First-principles data

[r²SCAN+rVV10] LiCa2Y2AsS4 (C2/m, #12): volume = 22.4 Å3/atom
[GGA-PBEsol] Ti3N5 (P4/mmm): volume = 10.3 Å3/atom
[r²SCAN] Sc3BN (R-3m, #166): volume = 15.1 Å3/atom
[r²SCAN] Tc3Ni (I4/mmm, #139): volume = 13.3 Å3/atom
[r²SCAN] ZnBe3Te4 (I-42m, #121): volume = 24.0 Å3/atom
[GGA-PBEsol] CoNiP4 (P21212, #18): volume = 13.1 Å3/atom
[r²SCAN] Y2Zr6O15 (Amm2, #38): volume = 12.0 Å3/atom
[r²SCAN] MnFeNi2B4 (Imm2, #44): volume = 8.1 Å3/atom